DFT results

Fe3 Ni2 O24 P6 Te1 (R3, no. 146)
functional: r2SCAN+U
mean Bader charge on nickel atoms: 1.46 e
mean Bader charge on iron atoms: 2.07 e
mean Bader charge on phosphorus atoms: 3.89 e
mean Bader charge on tellurium atoms: 2.89 e
mean Bader charge on oxygen atoms: -1.47 e

Au2 Ga1 Mg5 (Pbam, no. 55)
functional: r2SCAN
mean Bader charge on magnesium atoms: 1.53 e
mean Bader charge on gold atoms: -2.70 e
mean Bader charge on gallium atoms: -2.26 e

Cl6 Cs2 Ir1 Rb1 (Fm-3m, no. 225)
functional: r2SCAN+rVV10
mean Bader charge on cesium atoms: 0.88 e
mean Bader charge on rubidium atoms: 0.85 e
mean Bader charge on iridium atoms: 1.08 e
mean Bader charge on chlorine atoms: -0.61 e

Y11Ir4In9 (Cmmm)
functional: r2SCAN
mean Bader charge on yttrium atoms: 1.55 e
mean Bader charge on iridium atoms: -2.02 e
mean Bader charge on indium atoms: -0.99 e